Simulation summary

Compound & Case & Theory & Remark & (0/-1) charge transition level above the Si VBM [eV] \\
\hline
near-interface V_O–F complex for Al-doped HfO2/SiO2 on Si(001) & 0.5 Å into the amorphous SiO2 from interface 2, the first interface of SiO2 with HfO2 & r2SCAN & one site in one model; one charge is only metastable; the passivant doesn't stay bonded at the defect; the same calculation in HSE06 missed its lab check & -1.39 \\
Si(001)/SiO2 interface, model 3 & Si dangling bond (backed by three Si, a centre of the Pb family) with added S near the interface, 0.9 Å into the Si from interface 1 & r2SCAN & one site in one model; one charge is only metastable; a lower structure may be missing; the passivant also bonds to other atoms; its rebonding leaves an atom further out short of a bond; the same calculation in HSE06 missed its lab check & 0.89 \\